reaction Hdmap* → dmap* + H* on Cu(111), Hdmap: 1-dimethylamino-2-propanol, dmap: 1-dimethylamino-2-propoxide; rev-vdW-DF2 (remark: not checked against measurements); reaction energy with each species adsorbed separately: -0.29 eV
CHCHCHC(CH)CHC* → CCHCHC(CH)CHC* + H* on Ru(0001); RPBE//rev-vdW-DF2 (remark: not checked against measurements); reaction energy with each species adsorbed separately: -0.33 eV
CH3C + O → CH2C + OH reaction with all species adsorbed on Rh(111); RPBE//rev-vdW-DF2 (remark: not checked against measurements); reaction energy with each species adsorbed separately: 0.71 eV
the reaction TiHBr3* → TiBr3* + H* on Al-terminated Al3Ti(110); r2SCAN+rVV10//rev-vdW-DF2 (remark: this method puts whole depositions too far uphill; may include the slab's own magnetism; the program warned about an electronic state); reaction energy with each species adsorbed separately: 0.24 eV
CH3CHCH2* dissociation to CH3CHCH* + H* on Si-terminated RhSi(011), a MnP-type structure indexed with b < a < c; rev-vdW-DF2 (remark: not checked against measurements); reaction energy with each species adsorbed separately: 0.22 eV
the reaction BH2OC(CH3)(CHC(CH3)(O))* → BHOC(CH3)(CHC(CH3)(O))* + H* on Mo(110); rev-vdW-DF2 (remark: not checked against measurements); reaction energy with each species adsorbed separately: -0.10 eV
bare W(110), reaction Hf(NMe2)4 → C8H23HfN4* + H* (by C-H scission; Hf(NMe2)4 = tetrakis(dimethylamido)hafnium) at a full inhibitor layer of trimethoxy(propyl)silane (bound by Si(nPr)(OMe)3 → SiC5H13O2* + CH2O* + ½ H2; 2.0 per nm²), 1.48 nm² cell; optB88-vdW//r2SCAN+rVV10 (remark: not checked against measurements; the inhibitors move aside, over an unknown barrier); reaction energy to the adsorbed products, relative to the separated reactants: -0.27 eV
elementary step AlClI2* → AlClI* + I* on the Al-terminated (110) surface of γ-TiAl; optB88-vdW//rev-vdW-DF2 (remark: this method puts whole depositions too far uphill); reaction energy with each species adsorbed separately: 0.01 eV